Calculated properties

The band of the C-H stretch of CH2 bonded to C and N (the lower in wavenumber of 2 such; one mode per cell) at the reacting site after the step O-H* + Hf(NEtMe)4 → O-Hf(NEtMe)3* + HNEtMe on α-cristobalite SiO2(101) with a single-silanol density of 4.9 nm⁻² (1.6 nm² supercell) was studied in rev-vdW-DF2 (remark: the product may have lower forms), where its ⟨d⟩ of the stretching bonds equals 1.114 Å.
The band of the Sb-H stretch of SbH2 bonded to Si (2 modes per cell) at the reacting site after the step SbH3(g) → SbH2* + H* (at two bonded surface atoms (bare Si and bare Si)) on otherwise hydrogen-terminated Si(110) surface (1.3 nm² supercell) was studied in rev-vdW-DF2 (remark: the product may have lower forms), where its ⟨d⟩ of the stretching bonds equals 1.744 Å.
The band of the N-H stretch of weakly hydrogen-bonded NH2 bonded to Si (one mode per cell) at the reacting site after the step N-HfCl3* + NH3 → N-HfCl2(NH2)* + HCl (earlier: HfCl4 binds at N-H and loses Cl as HCl) on (0001) face of beta-Si3N4 carrying 6.0 NH2 sites and 6.0 NH sites per nm² (1.5 nm² supercell) was studied in r2SCAN+rVV10 (remark: the product may have lower forms), where its ⟨d⟩ of the stretching bonds equals 1.021 Å, its axial component of the bond's Cartesian interatomic force constant equals 38.4 eV/Å² and its H···N H-bond distance equals 2.25 Å.